DFT results

Within rev-vdW-DF2+U, NiSnO3 (space group R-3) is found to have a largest spin moment on one atom of 1.764 μB.
Within PET-MAD-S 1.6 (machine-learned potential), RbSnSb (space group R3m) is found to have a shear modulus (Hill average) of 16.25 GPa, a Young's modulus (Hill average) of 39.66 GPa, an elastic constant C11 of 44.46 GPa, an elastic constant C12 of 11.46 GPa, an elastic constant C13 of 13.96 GPa and an elastic constant C33 of 45.15 GPa.
Ga2Cu2SO3 (space group Cm, no. 8) was studied in r2SCAN meta-GGA, where its density equals 5.885 g/cm³, its mean distance to the nearest neighbour equals 1.954 Å, its lattice constant a equals 11.70 Å, its lattice constant b equals 3.144 Å, its lattice constant c equals 5.319 Å and its β of the conventional cell equals 91.42 °.
GaMo2TiC2 (space group P63/mmc, no. 194) was studied in DFT (PBEsol), where its resistivity at 300 K equals 43.4 μΩ cm.
Within mTASK, CdMg4O5 (space group I-4m2) is found to have a theoretical band gap of 3.56 eV.
Within SevenNet-l3i5 (machine-learned potential), AlFe2Zr2 (space group Immm, no. 71) (-1.5% uniaxial strain along [100]) (remark: without LO-TO splitting) is found to have a highest zone-center phonon of 302 cm-1.
Ga2Fe2S5 (space group P-3m1, no. 164) was studied in r2SCAN+rVV10 (remark: not the ground state; without LO-TO splitting), where its highest zone-center phonon equals 442 cm-1.
Within DFT (PBEsol), CuCdOS (space group P4/nmm, no. 129) (+1.5% biaxial strain in the (100) plane, other dimensions held) is found to have a lowest optical phonon at the zone centre (negative if imaginary) of 25.94 cm⁻¹.
GaPtSc (space group P63/mmc, no. 194) was studied in DFT (PBEsol), where its lowest optical phonon at the zone centre (negative if imaginary) equals 56.60 cm⁻¹.
AlGa2ZnIr2Ti3 (space group Amm2, no. 38) was studied in HISS, where its theoretical band gap equals 0.00 eV.
Within DFT (PBEsol), ZrMgSi (space group P-6m2) is found to have an elastic constant C13 of 83.32 GPa, an elastic constant C33 of 90.28 GPa, an elastic constant C44 of 64.17 GPa, a Drude plasma energy (mean over directions) of 4.333 eV, a Drude plasma energy (in the basal plane) of 2.863 eV and a Drude plasma energy (along c) of 6.320 eV.
Within vdW-DF-cx, Ag2Zn3Sr (space group P6/mmm, no. 191) (on the lattice of SrAu3Ag2) is found to have a density of states within about 0.2 eV of the Fermi level of 0.477 states/eV per atom.
AgCuB2S4 (space group I-4, no. 82) was studied in DFT-LDA, where its electron effective mass equals 0.61 m_e.
Within DFT (PBEsol), B2PAs (space group I-42d, no. 122) (-4.5% uniaxial strain along [110], other dimensions held) is found to have a theoretical smallest direct gap of 0.594 eV.
Within HSE12s, Co2Nb (space group Fd-3m, no. 227) is found to have a density of states within about 0.4 eV of the Fermi level of 0.685 states/eV per atom.
Within DFT (PBEsol), WCaS4 (space group I41/a, no. 88) is found to have a volume of 23.3 Å³/atom.
Within r2SCAN meta-GGA, ZnHg3Cd2S6 (space group Cm, no. 8) is found to have an electron effective mass of 0.09 m_e.
Within HSE06 hybrid DFT, NiCuBa2O4 (space group C2/m, no. 12) (-1% biaxial strain in the (001) plane) is found to have a lattice constant a of 9.078 Å, a lattice constant b of 5.772 Å, a lattice constant c of 4.817 Å, a density of 6.065 g/cm³, a mean distance to the nearest neighbour of 2.086 Å and a shortest distance from Cu to its first shell of neighbours of 1.950 Å.
Within PET-MAD-S 1.6 (machine-learned potential), Zn4CsP2As (space group P4/mmm, no. 123) is found to have an elastic constant C44 of 22.47 GPa, a Poisson's ratio (Hill average) of 0.229, a longitudinal speed of sound in a polycrystal of 3.904 km/s, a transverse speed of sound in a polycrystal of 2.314 km/s and an elastic Debye temperature of 272.1 K.
Within PET-OMAD-S (machine-learned potential), Sn2Zn3CdO8 (space group R-3m, no. 166) (remark: without LO-TO splitting) is found to have a highest zone-center phonon of 654 cm-1.
Within r2SCAN+D3(BJ), TaHf3Se6Te2 (space group P2/m, no. 10) is found to have a volume of 25.8 Å³/atom.
Within TPSS, Al4Ca2Se3S5 (space group P1, no. 1) (remark: doubtful: it includes the strain energy of another functional's geometry) is found to have an energy of mixing from CaAl2Se4 and CaAl2S4 in the Cccm structure of 9.027 meV/atom.
GaFe5 (space group Cmmm, no. 65) was studied in MS-PBEl, where its density of states within about 0.2 eV of the Fermi level equals 0.594 states/eV per atom, its spin polarisation near the Fermi level equals -20.35 % and its largest spin moment on one atom equals 2.586 μB.
Within TM, PdTiZr (space group Cmcm, no. 63) is found to have a density of states within about 0.4 eV of the Fermi level of 0.767 states/eV per atom and an energy of mixing from Zr2Pd and Ti2Pd in the I4/mmm structure of 38.39 meV/atom.